Crystal & Symmetry & System & Theory & Remark & Result \\
\hline
parallel bilayer of BN with its upper layer shifted 5/12 of the cell's long diagonal from Ab Ab stacking & - & under a vertical pressure of 2 GPa, sites lettered from the bottom, anions in capitals, Ab Bc is at 1/3 & r2SCAN+rVV10 & not checked against measurements & energy (enthalpy) relative to Ab Bc stacking 3.83 meV per unit cell; interlayer spacing between the facing atomic planes 3.165 Å; electrostatic potential step (vacuum above minus below) 115.2 mV \\
diamond cubic Si & Fd-3m & S on Si's site, charge +1, spin 1/2, about C3v symmetry, nucleus: Si with 3 Si at 2.35 Å and 1 S at 2.42 Å, 3.97 Å from the atom with the most spin & DD-PBE0 on HSE06 geometries & the isotropic part lacks core polarization & isotropic ²⁹Si hyperfine coupling a -18.0 MHz; axial ²⁹Si hyperfine coupling b (A∥ = a + 2b) -10.2 MHz \\
the reaction AlH(CH3)* → AlH* + CH3* on Al/Rh-terminated RhAl(110) & - & - & rev-vdW-DF2 & the barrier may be far too high, as the path may not begin at the reactant's lowest pose & Al-C distance in the transition state (breaking bond) 2.65 Å; magnitude of the transition state's imaginary frequency (rigid slab) 137 cm-1; net Bader charge on the adsorbate in the transition state 0.39 e; zero-point correction to the forward barrier -0.03 eV \\
wurtzite Al0.75Sc0.25N with Zr on 18.8% of the cation sites and compensating vacancies on 6.25% of the cation sites & - & stress-free, one quasi-random Al24Sc12Zr9N48 cell, single domain & PBEsol & not checked against measurements & piezoelectric constant e33 3.82 C/m²; piezoelectric constant e31 -0.87 C/m²; piezoelectric constant e15 -0.08 C/m²; piezoelectric constant e31,f of a clamped film -4.10 C/m² \\
adsorbate-free Mo(110) & - & O atom (bonded to C, and to Mo of the surface) of intact adsorbed RuCpEt(CO)2, adsorbed at an areal density of 0.89/nm² & RPBE ΔSCF on r2SCAN+rVV10 geometries & its lab check passed, but had no case like this & core-level O 1s binding energy (from the Fermi level, calibrated to one measured line) 530.90 eV \\
the gas-phase dissociation MoCl5(NMe3)⁺ (in loosely held pieces) → MoCl5⁺ + NMe3 & - & - & ωB97M-V//ωB97X-D3(BJ) & not checked against measurements; far from the other functionals & dissociation energy at 0 K 2.18 eV \\
GaN with 8.33% cation-site La doping in the layered-hexagonal (h-BN-type) phase, layers held planar & - & wz (0001) in-plane lattice, ε$_{∥}$ = -1%, 1 SQS, Ga$_{44}$La$_{4}$N$_{48}$ & r2SCAN+rVV10 & not checked against measurements & lattice constant a 3.216 Å; lattice constant c 5.583 Å \\
the gas-phase ion-pair formation e⁻ + TaCl4(OPh) → TaCl3(OPh)⁺ + Cl⁻ + e⁻ & - & - & r2SCAN-D4//ωB97X-D3(BJ) & not checked against measurements & thermochemical threshold energy at 0 K 6.74 eV \\
formation of dissolved [Co(SO$_{4}$)(H$_{2}$O)$_{5}$] from [Co(H$_{2}$O)$_{6}$]²⁺ and SO$_{4}$²⁻ in water with release of H$_{2}$O & - & ligand, in any protonation state: sulfate & PBE0-D3(BJ)/SMD//B3LYP-D4 with 12 explicit outer waters & the same calculation in ωB97M-V/SMD missed its lab check; the method's mean absolute error on like measurements is 2.2 log units & log10 of the binding constant at 25 °C 6.3 \\
solid Ni(C12H28NP2SeTe)2 (C12H28NP2SeTe has SMILES CC(C)P(=[Se])(N=P([Te-])(C(C)C)C(C)C)C(C)C) & - & crystalline molecular solid, P$\bar{1}$ symmetry, primitive-cell Z = 1 & rev-vdW-DF2 & - & mean Ni-Se bond length 2.349 Å; mean Ni-Te bond length 2.496 Å; shortest intermolecular H-H contact 2.13 Å; shortest intermolecular C-H contact 2.85 Å; shortest intermolecular Te-H contact 3.10 Å \\
the aqueous cleavage of the Si-O bond of Si(OH)2F-OSiH3 (a cluster model of SiO2) by NH2OH (by its O) & - & 3 further explicit waters, etchant at 1 mol/L, associative path & LC-ωPBE-D3(BJ)/SMD//B3LYP-D4 & this method missed its lab check & Gibbs energy of the product complex relative to the separated reactants (25 °C) 17.8 kJ/mol \\
polar orthorhombic (Pca21) HfO2 with Dy on 12.5% of the cation sites and compensating vacancies on 3.12% of the O sites & - & stress-free, one quasi-random Hf28Dy4O62 cell, uniform polarization reversal through the tetragonal structure & HSE06 on r2SCAN+rVV10 geometries & 4f levels left out & calculated band gap (at the transition state) 5.61 eV \\
3C-SiC & F-43m & vacancy of Si, 3C polytype, charge +1, spin 1/2, about C2v symmetry, nucleus: C with 4 Si at 1.88 to 1.89 Å, 2.93 Å from the atom with the most spin, mean of 2 alike & HSE06 & a lower, rearranged state exists; the state is in doubt; may be spin-contaminated & isotropic ¹³C hyperfine coupling a 16.4 MHz; axial ¹³C hyperfine coupling b (A∥ = a + 2b) 4.21 MHz; net spin on the atom (in its Voronoi cell) 0.039 electrons; net s spin on the atom (in its PAW sphere) 0.003 electrons; net p spin on the atom (in its PAW sphere) 0.022 electrons \\
adsorbed SiHCl on Co/Si-terminated CoSi$_{2}$(110) & - & - & rev-vdW-DF2 & this method missed its lab check & formation energy (against SiH4(g), HCl(g) and H2(g)) -1.55 eV \\
β-Si$_{3}$N$_{4}$(0001) surface with 6.0 NH$_{2}$ and 6.0 NH groups per nm² & - & F atom (bonded to C; 1.7 Å above the adsorbate-free surface's top heavy atom; one of 3 alike) of intact adsorbed hexafluoroacetylacetone (enol), adsorbed at an areal density of 0.67/nm² & r2SCAN ΔSCF on r2SCAN+rVV10 geometries & its lab check passed, but had no case like this; at best metastable, as a reacted form is lower & core-level F 1s binding energy (from the vacuum level of the adsorbate-free surface, calibrated to one measured line) 691.80 eV \\
monoclinic hafnium dioxide & P2$_{1}$/c & oxygen divacancy, charge -1, spin 1/2, on the O site with 4 Hf at a mean 2.20 Å and the O site with 4 Hf at a mean 2.20 Å, about Ci symmetry, nucleus: Hf with 6 O at 2.05 to 2.26 Å, 3.42 Å from the atom with the most spin, mean of 2 alike & DD-PBE0 on HSE06 geometries & hardly checked against measurements for such a metal; the orbital term is left out, and may be large; the isotropic part lacks core polarization & isotropic ¹⁷⁷Hf hyperfine coupling a 4.43 MHz; axial ¹⁷⁷Hf hyperfine coupling b (A∥ = a + 2b) 1.31 MHz \\